Computed values

Formula; Space group; System; Functional; Remark; Result
Cu2O3Sr; Cmmm; Bi_{Cu} defect, sublattice concentration 1/12; DFT (r2SCAN); -; density of states within about 0.4 eV of the Fermi level 0.289 states/eV per atom
AlC2Zr3 MAX phase; -; -; DFT (LDA); -; density of states within about 0.4 eV of the Fermi level 0.324 states/eV per atom
HfIn3Sc2; P4/mmm; -; r2SCAN+SOC; -; density of states within about 0.4 eV of the Fermi level 0.765 states/eV per atom
N4NbTiZr2; P4mm; C_{N} defect (next to 4 Nb, 1 Ti and 1 Zr), sublattice concentration 1/16; hybrid DFT (HSE06); -; density of states within about 0.4 eV of the Fermi level 0.293 states/eV per atom
Ca4PdAu2Ag; R-3m; neutral Pd vacancy, 32-atom cell; r2SCAN+D3(BJ)+SOC; -; density of states within about 0.4 eV of the Fermi level 0.562 states/eV per atom
AlCo3Ge4Y2; P-4m2; -; hybrid DFT (HSE06); -; "density of states within about 0.4 eV of the Fermi level 0.321 states/eV per atom; spin polarisation near the Fermi level -7.04 %; largest spin moment on one atom 1.694 μB"
Ag5Cu4; P-3m1; V_{Cu} (q = 0) defect (next to 3 Ag and 9 Cu), 36-atom simulation cell; hybrid DFT (HSE06); -; density of states within about 0.4 eV of the Fermi level 0.235 states/eV per atom
AgIn2Ni3; P-6m2; -; hybrid DFT (HSE06); -; density of states within about 0.4 eV of the Fermi level 0.427 states/eV per atom
AsSb2Te3Y6; P-1; V_{Y} (q = 0) defect (next to 3 Sb and 3 Te), 36-atom simulation cell; HISS; -; density of states within about 0.4 eV of the Fermi level 0.277 states/eV per atom
antiperovskite CSnY3; -; In_{Sn} defect, sublattice concentration 1/8; optPBE-vdW; -; density of states within about 0.4 eV of the Fermi level 0.424 states/eV per atom
AlGe4Pt3Y2; P-4m2; -; HSE12; -; density of states within about 0.4 eV of the Fermi level 0.180 states/eV per atom
N9Ta16V2; Cm; far configuration; hybrid DFT (HSE06); -; density of states within about 0.4 eV of the Fermi level 0.300 states/eV per atom
Ca2Cu2Mg; P-3m1; -; HSE12; -; density of states within about 0.4 eV of the Fermi level 0.540 states/eV per atom
CaMgScIn; F-43m; Li substituting for Mg, 1 in 8; DFT (r2SCAN); -; density of states within about 0.4 eV of the Fermi level 0.596 states/eV per atom
BiLa4Sb3; I4/mmm; Si_{Sb} defect (site 2 of 2), sublattice concentration 1/12; WC; -; density of states within about 0.4 eV of the Fermi level 0.373 states/eV per atom
BaPd4BiP2; P4/mmm; neutral Pd vacancy, 32-atom cell; HISS; -; density of states within about 0.4 eV of the Fermi level 0.396 states/eV per atom
ScTa2Al4; I4/mmm; -; r2SCAN-L; -; density of states within about 0.4 eV of the Fermi level 0.461 states/eV per atom
IrNi2PdSi2; P4mm; Ni_{Pd} (q = 0) defect, 24-atom simulation cell; hybrid DFT (HSE06); -; density of states within about 0.4 eV of the Fermi level 0.261 states/eV per atom
AlGaMn2Rh2Ti2; P-4m2; V_{Ti} (q = 0) defect (site 1 of 2), 32-atom simulation cell; DFT (r2SCAN); doubtful: the cells may be in different spin or electronic states, so their differences needn't come from the stated change; "density of states within about 0.4 eV of the Fermi level 0.389 states/eV per atom; spin polarisation near the Fermi level 63.11 %; net spin moment of the cell 12 μB; largest spin moment on one atom 3.833 μB"
LaNiO4Sr; I4mm; Si_{Ni} defect, sublattice concentration 1/5; DFT (PBEsol); -; "density of states within about 0.4 eV of the Fermi level 0.185 states/eV per atom; spin polarisation near the Fermi level 10.04 %; net spin moment of the cell 1.093 μB; largest spin moment on one atom 0.215 μB"
AlAu; Pnma; Zn_{Al} defect, 25% Zn substitution; N12; -; density of states within about 0.4 eV of the Fermi level 0.241 states/eV per atom
GeYZn; P63/mmc; Al_{Zn} defect, sublattice concentration 1/12; r2SCAN+D3(BJ)-ATM; -; density of states within about 0.4 eV of the Fermi level 0.238 states/eV per atom
AgO8Pd4; C2/m; N_{O} defect (site 2 of 3), sublattice concentration 1/16; DFT (r2SCAN); -; density of states within about 0.4 eV of the Fermi level 0.385 states/eV per atom
Cu2GeLa2Sn; P-6m2; -; TM; -; density of states within about 0.4 eV of the Fermi level 0.533 states/eV per atom
Ba3Rh4Sn4; I-42m; -; DFT (PBEsol); -; density of states within about 0.4 eV of the Fermi level 0.553 states/eV per atom
boron carbide (B13C2); -; O_{B} defect (next to 5 B and 1 C), sublattice concentration 1/52; hybrid DFT (HSE06); -; density of states within about 0.4 eV of the Fermi level 0.110 states/eV per atom
AlCo4GeMn2; R-3m; Cu_{Mn} defect, sublattice concentration 1/8; DFT (r2SCAN); -; "density of states within about 0.4 eV of the Fermi level 0.499 states/eV per atom; spin polarisation near the Fermi level 21.99 %; net spin moment of the cell 36.09 μB; largest spin moment on one atom 3.173 μB"
CaScHf2N4; Imma; -; r2SCAN+D3(BJ)-ATM; -; density of states within about 0.4 eV of the Fermi level 0.156 states/eV per atom
C2S2Ti3Zr; P3m1; V_{C} (q = 0) defect (next to 6 Ti), 32-atom simulation cell; DFT (LDA); -; density of states within about 0.4 eV of the Fermi level 0.440 states/eV per atom
CrFe10Pd4V; Cmmm; -; vdW-DF2; doubtful; "density of states within about 0.4 eV of the Fermi level 1.084 states/eV per atom; spin polarisation near the Fermi level -36.89 %; largest spin moment on one atom 2.190 μB"
Mo3Nb2Ti; P4/mmm; Cr_{Nb} defect, sublattice concentration 1/8; HSE12; -; density of states within about 0.4 eV of the Fermi level 0.809 states/eV per atom
Al5AsGa3N7; Cm; V_{N} (q = 0) defect (site 1 of 7), 32-atom simulation cell; DFT (PBEsol); -; density of states within about 0.4 eV of the Fermi level 0.108 states/eV per atom